DFT results

When N substituting for O close to the interface between amorphous Al<sub>2</sub>O<sub>3</sub> and bixbyite In<sub>2</sub>O<sub>3</sub>(001) (site in bixbyite In<sub>2</sub>O<sub>3</sub>, depth 0.1 Å, origin at interface 1) is calculated with HSE06 (remark: one site in one model; includes a wider rearrangement of the stack; this method missed its lab check), the ε(+3/+2) relative to the valence band maximum of bixbyite In<sub>2</sub>O<sub>3</sub> is 1.45 eV, the ε(+3/0) relative to the valence band maximum of bixbyite In<sub>2</sub>O<sub>3</sub> is 1.52 eV and the ε(+2/0) relative to the valence band maximum of bixbyite In<sub>2</sub>O<sub>3</sub> is 1.55 eV.